First-principles data

| Compound | Symmetry | System | Theory | Result |
|---|---|---|---|---|
| γ-Bi<sub>2</sub>MoO<sub>6</sub> | - | gap: HSE06, wavelength: 589, thickness: 500 | r2SCAN with independent particles and HSE06's gap, at long wavelengths | static refractive index in the independent-particle approximation 2.374; IPA birefringence Δn(0) in the static limit 0.088 |
| AuGaTeS | Cc | - | DFT-HSE06 | calculated band gap 2.08 eV |